Simulation summary

uncovered Cu(110) substrate, recoil ejection of Cu from the surface, kick along the outward normal to the Cu atom, which has 11 Cu-Cu bonds to the surface and lies 1.14 Å below the highest atom, 0.72 nm² cell at 0 K, one trajectory after a recoil of 5.978 eV | r2SCAN molecular dynamics | magnetization integrated over the atomic spheres of the Cu at 13.75 fs 0.00 μB | magnetization integrated over the atomic spheres of the Cu at 25.12 fs 0.00 μB | magnetization integrated over the atomic spheres of the Cu at 39.34 fs 0.00 μB | magnetization integrated over the atomic spheres of the Cu at 51.33 fs 0.00 μB | magnetization integrated over the atomic spheres of the Cu at 66.21 fs 0.00 μB | magnetization integrated over the atomic spheres of the Cu at 82.55 fs 0.00 μB
non-crystalline InGaZnO₄, O atom (bonded to 1 In, 1 Ga and 1 Zn; to 1 In, 1 Ga and 2 Zn without the defect; 2.31 Å from the defect) at interstitial H (charge -1; as a hydroxyl; nearest metals In at 2.5 Å, In at 2.5 Å, In at 2.6 Å, Zn at 2.9 Å and Ga at 3.1 Å) | LAK on r2SCAN geometries (remark: such values missed their lab check; a learned potential made the glass; metals trap two of the electrons, and in HSE06 such forms are almost never as stable as charge +1; includes a lasting rearrangement of the glass) | ¹⁷O C_Q 4.26 MHz
Mo(321) with adsorbed MoOI₄ | optB88-vdW//rev-vdW-DF2 (remark: the same calculation in rev-vdW-DF2 missed its lab check on binding energies; some starts fell apart, so it may be short-lived) | harmonic Gibbs free energy of adsorption at 10 Pa and 200 °C -6.75 eV | harmonic Gibbs free energy of adsorption at 10 Pa and 300 °C -6.46 eV | harmonic Gibbs free energy of adsorption at 10 Pa and 400 °C -6.17 eV
bare (010) surface of NiSi (space group Pnma, b < a and b < c), surface Si atom (bonded to 4 Ni and Si, and to C of the adsorbate; level with the adsorbate-free surface's top heavy atom; one of 2 alike) beside reacted GaMe3 (split into CH3Ga (on Ni and Si) and 2 × CH3 (on Si)), adsorbed at an areal density of 0.89/nm² | r2SCAN+rVV10 (remark: the thin slab distorts; the surface is metastable, as it has a lower form; other products may be lower) | shortest Si-Ni bond distance 2.29 Å | longest Si–Ni bond length 2.40 Å | interatomic distance between bonded Si atoms 2.52 Å | r(Si_surf–C_ads) 1.90 Å